Simulation summary

With MACE-MPA-0 (machine-learned potential), we obtain for CaIr₂Ge₂ (I4/mmm, no. 139) a V/N of 18.3 Å^3/atom. With BEEF-vdW, we obtain for TaSiP₂ (Amm2, no. 38) a ΔHf of -0.29 eV/atom. With vdW-DF2, we obtain for WAl (Fd-3m, no. 227) (remark: without LO-TO splitting) an ω_max(Γ) of 313 cm^-1. Calculations on AgScSnS₄ (Imma, no. 74) with PET-OMAD-S (machine-learned potential) yield a ΔHf of -0.92 eV/atom. With PET-OMAD-S+D3(BJ) (machine-learned potential), we obtain for Zn5Se4Te (I-4m2) (-1% biaxial strain in the (100) plane) a lowest ω_opt(Γ) (< 0 if imaginary) of 41.46 cm^-1. Calculations on GaAl₂As₂Sb (Cm, no. 8) with GGA-PBEsol (remark: doubtful) yield a one-third of the trace of the high-frequency dielectric tensor of 12.03, an average lattice thermal conductivity at 300 K of 25.59 W/m-K, a directionally averaged lattice thermal conductivity at 300 K without isotope scattering of 25.97 W/m-K and an isotropically averaged refractive index n(λ → ∞) of 3.468. Calculations on AuCu₇ (Fm-3m, no. 225) with r²SCAN yield a density of 10.81 g/cc, a ⟨dNN⟩ of 2.593 Å, an a-axis length of 7.333 Å and an average distance from the Au site to its 12 nearest neighbors of 2.593 Å. Calculations on KB₂NbO₆ (R-3, no. 148) with GGA-PBEsol (remark: without LO-TO splitting) yield an ω_max(Γ) of 1212 cm^-1. Calculations on NaCO₃ (R-3c, no. 167) with LAK (remark: doubtful: it includes the strain energy of another functional's geometry) yield a ΔHf of -1.45 eV/atom. With PET-OMAD-S (machine-learned potential), we obtain for Li₂PbGeSe₂S₂ (Fmm2, no. 42) a V/N of 21.5 Å^3/atom. With HSE06, we obtain for NiO₂F₂ (P-1, no. 2) a calculated Eg (direct) of 2.212 eV. With r²SCAN, we obtain for scheelite-type ScVO₄ (-2% equibiaxial strain in (110)) an energy relative to the unstrained structure of 4.187 meV atom⁻¹ and a direction-averaged in-plane stress σip (positive for tension) of -3.098 GPa. Calculations on MgZn₅ (P-6m2, no. 187) with PBEsol+D3 yield an electronic density of states near the Fermi level (within about 0.2 eV) of 0.237 states/eV per atom. With SevenNet-0 (machine-learned potential), we obtain for Sn₂HfGeN₄ (Cm, no. 8) (remark: without LO-TO splitting) an ω_max(Γ) of 698 cm^-1. Calculations on WRuRhPt (Pmmm, no. 47) with GGA-PBEsol (remark: without LO-TO splitting) yield an ω_max(Γ) of 211 cm^-1. Calculations on TaCu₂In (Fm-3m, no. 225) (+2% equibiaxial strain in (110)) with HSE06 yield a lowest ω_opt(Γ) (< 0 if imaginary) of 124.8 cm^-1. With LDA, we obtain for Re3MoSe2Te6 (P3m1) a magnetic moment of 0.00 μB/atom. Calculations on RbY2TlS4 (P-6m2) with SCAN+rVV10 yield a directional harmonic mean hole mass ⟨1/mh*⟩⁻¹ of 0.954 mₑ. With r2SCAN-L, we obtain for Mn₃Ge (P6₃/mmc, no. 194) a V/N of 12.0 Å^3/atom. Calculations on LiAgSO₄ (I-4, no. 82) with TASK yield an effective mass of electrons of 0.71 mₑ. Calculations on Pd4CuIn3 (P4/mmm) with GGA-PBEsol yield an intrinsic resistivity at 300 K of 9.1 micro-ohm cm. With HSE06, we obtain for MoIr₅ (Cmmm, no. 65) (under an applied pressure of 4 GPa) a V/N of 14.0 Å^3/atom. Calculations on γ-InSe with rev-vdW-DF2 yield a lowest ω_opt(Γ) (< 0 if imaginary) of 37.90 cm^-1. Calculations on LuSc₃O₆ (R3, no. 146) (with the lattice vectors of LaSc₃O₆) with HLE16 yield a calculated Eg (direct) of 4.227 eV.